{"formula": "GaAs (F-43m) with Ti on 3.12% of the Ga sites (6.9×10²⁰ cm⁻³)", "case": "periodic array of neutral dopants, at the undoped r2SCAN lattice, site symmetry -42m, no spin-orbit coupling", "xc": "LAK on r²SCAN geometries", "remark": "not checked against measurements", "theoretical undoped host band gap [eV]": 1.414}
{"formula": "V-doped SnO2 (P42/mnm, 4.17% of Sn sites substituted, 1.1×10²¹ cm⁻³)", "case": "periodically repeated neutral dopants, lattice constants fixed at the undoped r2SCAN values, no SOC", "xc": "HSE06 on r²SCAN geometries", "remark": "not checked against measurements", "theoretical undoped host band gap [eV]": 2.828}
{"formula": "Cd-doped SiGe (F-43m, 7.3×10²⁰ cm⁻³, 3.12% of Ge sites substituted)", "case": "ordered alloy, periodic dopants in charge state q = 0, undoped lattice parameters from r2SCAN, w/o SOC", "xc": "HSE06 on r²SCAN geometries", "remark": "not checked against measurements", "theoretical undoped host band gap [eV]": 1.091}
{"formula": "α-Ga2O3 (R-3c) with Ce on 6.25% of the Ga sites (2.6×10²¹ cm⁻³)", "case": "periodic array of neutral dopants, at the undoped r2SCAN lattice, no spin-orbit coupling", "xc": "HSE06 on r²SCAN geometries", "remark": "not checked against measurements", "theoretical undoped host band gap [eV]": 4.616, "theoretical energy gap between the highest occupied and lowest unoccupied bands of the doped cell on the k-point mesh [eV]": 1.156}